First-principles data

Within DFT-PBEsol, Mo2RuCuAl8 in Pmm2, No. 25 ((001) plane strained biaxially by +1%) is found to have an electronic density of states near the Fermi level (within about 0.4 eV) of 0.476 states/eV per atom, a total energy per atom referenced to zero strain of 3.140 meV/atom and an average of the two in-plane principal stresses (tension taken as positive) of 2.910 GPa.

Within DFT-PBE, MoMn3O8 in P2/m, No. 10 ((001) plane strained biaxially by -1%) is found to have an electronic density of states near the Fermi level (within about 0.4 eV) of 0.355 states/eV per atom, a spin polarization near the Fermi level of -7.29 %, a largest local magnetic moment (spin contribution) of 2.288 μ_B, a total energy per atom referenced to zero strain of 2.122 meV/atom and an average of the two in-plane principal stresses (tension taken as positive) of -3.031 GPa.

Pd4Au3Ag2Sn3 in P-3m1 (+2.4% biaxial strain in the (11-20) plane) was studied in DFT-PBEsol, where its electronic density of states near the Fermi level (within about 0.4 eV) equals 0.401 states/eV per atom, its total energy per atom referenced to zero strain equals 7.903 meV/atom and its average of the two in-plane principal stresses (tension taken as positive) equals 2.978 GPa.

GeTaCSn in P3m1, No. 156 (pressurized to 6 GPa) was studied in DFT-PBE, where its electronic density of states near the Fermi level (within about 0.4 eV) equals 0.466 states/eV per atom.